Compound  Space group  observed  Functional  B_0 [GPa]
Ag2 O4 Rb2 Th1  #12  -  MACE-MPA-0 (machine-learned potential)  47
Mo2Sn3Si  Fmm2  -  DFT (PBEsol)  141
cubic sodium monosulfide  -  bulk modulus 49.4 GPa (antifluorite, isothermal, literature value used as model input)  DFT (PBEsol)  30
Mg1 S4 Te2 Zn5  #8  -  PET-MAD-S 1.6 (machine-learned potential)  61